crystal	system	theory	remark	dipole moment per step-edge period μ_step (positive for a work function decrease) [D]
NiSi2	open step edge parallel to [11-2] between (111) terraces, fluorite structure, unreconstructed, terrace ending in a whole Si-Ni-Si layer, one layer high, from the vicinal (597) surface with terraces 13.3 Å wide, second lowest-energy edge termination in PBEsol at midway chemical potentials, whose least coordinated atom is Si with 5 neighbours, with 1 more Si atom per period than the crystal and its terraces would have	PBEsol	such dipoles came out smaller than the few measured ones	-0.270